Calculated properties

| Compound | Space group | Theory | Result |
|---|---|---|---|
| Rb2MnV2O7 | P4_2/mnm, no. 136 | r2SCAN+U | electron eff. mass (ab plane) 14 m_0 |
| KTlS3 | Cmc2_1, no. 36 | r2SCAN+rVV10 | electron effective mass along a 0.23 m_0; me* along c 0.54 m_0; effective mass of electrons along the crystallographic b axis 0.81 m_0 |
| Y2BiRuO8 | Cmmm, no. 65 | r²SCAN | electron effective mass along a 4.9 m_0; effective mass of electrons along the crystallographic b axis 4.9 m_0; me* along c 22 m_0 |
| KLiTiS3 | C2/c, no. 15 | r²SCAN | effective mass mn* for electrons 6° away from [101] 1.1 m_0; effective mass mn* for electrons 4° away from [10−1] 1.2 m_0 |
| CsYP2O7 | P21/c | r²SCAN | effective mass mn* for electrons 3° away from [10−1] 0.49 m_0; effective mass of electrons along the crystallographic b axis 0.52 m_0; effective mass mn* for electrons 4° away from [101] 0.56 m_0 |
| K2ZrTe3 | P21/c | r2SCAN+rVV10 | me* along c 0.17 m_0; effective mass of electrons along the crystallographic b axis 1.5 m_0; electron effective mass m* parallel to the reciprocal axis a* 14 m_0 |
| FeP4O12 | C2/c | r2SCAN+U | conduction-band effective mass at 5° from the normal to the (001) plane 0.35 m_0; me* at 5° from a 9.9 m_0 |
| Cs3(B12H12)At | R-3m, no. 166 | r²SCAN | electron eff. mass (ab plane) 0.37 m_0; me* along c 0.48 m_0 |
| Li3IO4 | Pmn2_1, no. 31 | r²SCAN | me* along c 0.81 m_0; electron effective mass along a 1.8 m_0; effective mass of electrons along the crystallographic b axis 5.9 m_0 |
| PuF3 | P6_3/mmc, no. 194 | r²SCAN | electron eff. mass (ab plane) 21 m_0; me* along c 17 m_0 |
| Nd2Ti3O8Cl2 | Pbcn, no. 60 | r²SCAN | me* along c 5.4 m_0 |
| NiSbO2 | C222_1, no. 20 | r2SCAN+U | electron effective mass along a 0.14 m_0; me* along c 0.34 m_0; effective mass of electrons along the crystallographic b axis 0.64 m_0 |
| C19H16F4O | P-1, no. 2 | r2SCAN+rVV10 | me* at 11° from a 2.9 m_0; effective mass mn* for electrons 20° away from [01−1] 19 m_0 |
| Li4MnHfO6 | C2, no. 5 | r2SCAN+U | effective mass mn* for electrons 7° away from [101] 1.2 m_0; effective mass of electrons along the crystallographic b axis 3.3 m_0; effective mass mn* for electrons 7° away from [10−1] 16 m_0 |
| YCrSnO6 | Cc | r2SCAN+U | effective mass of electrons along the crystallographic b axis 1.1 m_0; effective mass mn* for electrons 25° away from [101] 1.6 m_0; effective mass mn* for electrons 8° away from [10−1] 4.2 m_0 |
| Pd2GeO6 | C2/m, no. 12 | r2SCAN+rVV10 | effective mass mn* for electrons 30° away from [101] 0.69 m_0; effective mass of electrons along the crystallographic b axis 1.3 m_0; effective mass mn* for electrons 11° away from [10−1] 1.6 m_0 |
| KTl3Br4 | Cmmm, no. 65 | r2SCAN+rVV10 | me* along c 0.29 m_0; electron effective mass along a 0.29 m_0; effective mass of electrons along the crystallographic b axis 0.82 m_0 |
| La2MgSnO6 | R-3 | r²SCAN | electron eff. mass (ab plane) 1.9 m_0; me* along c 1.6 m_0 |
| KSbP2Se6 | P2_1, no. 4 | r2SCAN+rVV10 | effective mass of electrons along the crystallographic b axis 2.2 m_0; effective mass mn* for electrons 26° away from [10−1] 2.8 m_0; effective mass mn* for electrons 5° away from [101] 4.4 m_0 |
| Ca2ScNbO6 | P2_1/c, no. 14 | r²SCAN | effective mass of electrons along the crystallographic b axis 1.0 m_0; conduction-band effective mass at 20° from the normal to the (001) plane 1.1 m_0; effective mass mn* for electrons 15° away from [10−1] 1.2 m_0 |
| CaFe2AmO6 | P2_1, no. 4 | r2SCAN+U | conduction-band effective mass at 22° from the normal to the (001) plane 48 m_0 |
| SrHfTeO6 | P-31c | r²SCAN | electron eff. mass (ab plane) 0.52 m_0; me* along c 1.7 m_0 |
| CoMn2TiO6 | R3, no. 146 | r2SCAN+U | electron eff. mass (ab plane) 5.2 m_0; me* along c 3.1 m_0 |
| Cs4Rb3AgF8 | C2/m, no. 12 | r²SCAN | effective mass mn* for electrons 12° away from [10−1] 0.62 m_0; effective mass of electrons along the crystallographic b axis 0.65 m_0; effective mass mn* for electrons 24° away from [101] 0.69 m_0 |
| Ba2MnNpS5 | Cmc2_1, no. 36 | r2SCAN+rVV10 | electron effective mass along a 4.9 m_0; me* along c 22 m_0; effective mass of electrons along the crystallographic b axis 35 m_0 |
| Ni3O4 | Cmmm | r2SCAN+U | effective mass of electrons along the crystallographic b axis 0.70 m_0; me* along c 1.0 m_0; electron effective mass along a 1.0 m_0 |
| KFe2PdBr8 | Cm, no. 8 | r2SCAN+U+rVV10 | effective mass of electrons along the crystallographic b axis 1.1 m_0; effective electron mass at 6° to the c direction 19 m_0; CB effective mass me* at 6° from the a* direction 29 m_0 |
| Rb2CeNpN4 | P2/m, no. 10 | r²SCAN | effective mass of electrons along the crystallographic b axis 4.8 m_0; CB effective mass me* at 7° from the a* direction 8.6 m_0; effective electron mass at 7° to the c direction 23 m_0 |
| CrMoO4 | C2/c, no. 15 | r2SCAN+U | effective mass mn* for electrons 4° away from [10−1] 1.2 m_0; conduction-band effective mass at 23° from the normal to the (001) plane 2.4 m_0; effective mass of electrons along the crystallographic b axis 3.3 m_0 |
| BaAg2PuCl8 | P-1, no. 2 | r2SCAN+rVV10 | effective mass mn* for electrons 17° away from [110] 50 m_0 |
| RbAs4O6F | P6/mmm, no. 191 | r2SCAN+rVV10 | electron eff. mass (ab plane) 1.3 m_0; me* along c 3.0 m_0 |
| AgNpTiO6 | P-31c, no. 163 | r²SCAN | electron eff. mass (ab plane) 17 m_0; me* along c 26 m_0 |